the MoO2(acac)2/SiH4 thermal ALD process for Mo on Mo(110) (doses: 10 Pa for 2 s then 100 Pa for 10 s, with 5 s purges, acac: acetylacetonate) was studied in a mean-field microkinetic model on rev-vdW-DF2 (worse than guessing on published processes) (remark: this model missed its lab check; the model has no sink for the precursor's carbon, so any that stays limits growth; no growth of Mo, with solid Si favoured; that may be false, as this functional puts deposition too far uphill), where its net areal density of Mo atoms added per cycle at 100 °C equals 0.00 atoms/nm², its net areal density of Mo atoms added per cycle at 200 °C equals 0.00 atoms/nm² and its net areal density of Mo atoms added per cycle at 300 °C equals 0.00 atoms/nm².